Simulation summary

compound & space group & case & functional & result \\
\hline
V2TaNbO8 & Immm & no spin & LDA+U & theoretical band gap 0.00 eV \\
W3MoO12 & Cm & -1.2% uniaxial strain along [100] & PBEsol & V/N 13.9 Å³ per atom \\
IrPtSi₂ & P2₁/m & -2.4% biaxial strain in the (001) plane & PET-OMat-S (machine-learned potential) & V/N 14.6 Å³ per atom \\
LiAg2Cl6 & P321 & - & PBEsol & N(E) within ~0.2 eV of EF 0.545 states/eV per atom \\
Cd3SSe2 & P3m1 & - & PBE & E_f -0.62 eV atom⁻¹ \\
Au₂Bi & Fd3̄m & - & PBE & N(E) within ~0.2 eV of EF 0.237 states/eV per atom \\
MgInAlO₄ & R3m & - & PBE & hole eff. mass (directional harmonic avg.) 2.573 m0 \\
Fe₂PtNi & Pmm2 & - & EAM (force field) & Voigt–Reuss–Hill shear modulus 44.75 GPa; Hill Young's modulus EH 123.7 GPa; isotropic Poisson ratio (VRH) 0.382; speed of sound (longitudinal, polycrystalline) 4.256 km/s; isotropic aggregate VS 1.861 km/s; θD from elastic constants 275.3 K \\